Simulation summary

Task: estimate the GGA-PBEsol result for a 2-atom In cluster on θ-TaN(0001) with a full layer of NH in the sites of the next N (energetically best arrangement flat on the substrate) (remark: an idealized termination).
Answer: r_min(In-In) within the cluster 3.21 Å, shortest interatomic distance to H in the surface 2.39 Å, Q_Bader of the cluster 1.03 e, net Hirshfeld spin moment of the cluster 0.0 Bohr magnetons and cluster–substrate binding energy excluding the relaxation of the detached cluster (positive = bound) 2.32 eV

Task: estimate the GGA-PBEsol result for a 6-atom In cluster on the bare RuO2(110) surface (energetically best arrangement flat on the substrate) (remark: the slab's magnetism may be an artefact).
Answer: r_min(In-In) within the cluster 2.90 Å, shortest interatomic distance to O in the surface 2.12 Å, Q_Bader of the cluster 3.63 e, net Hirshfeld spin moment of the cluster 0.0 Bohr magnetons and cluster–substrate binding energy excluding the relaxation of the detached cluster (positive = bound) 10.01 eV

Task: estimate the r2SCAN+rVV10 result for In_4/(2×1)-O/W(110) (θ_O = 0.5 ML, O at 3-fold hollow sites) (energetically best arrangement flat on the substrate).
Answer: r_min(In-In) within the cluster 3.06 Å, shortest interatomic distance to O in the surface 2.45 Å, Q_Bader of the cluster 1.49 e, net Hirshfeld spin moment of the cluster 0.0 Bohr magnetons and cluster–substrate binding energy excluding the relaxation of the detached cluster (positive = bound) 7.65 eV

Q: What does r2SCAN+rVV10 give for a 3-atom In cluster on monolayer 1T-HfS2 (lowest heaped or upright form)?
A: The r_min(In-In) within the cluster is 3.13 Å, the shortest interatomic distance to S in the surface is 2.66 Å, the Q_Bader of the cluster is 1.69 e, the net Hirshfeld spin moment of the cluster is 0.0 Bohr magnetons and the cluster–substrate binding energy excluding the relaxation of the detached cluster (positive = bound) is 2.40 eV.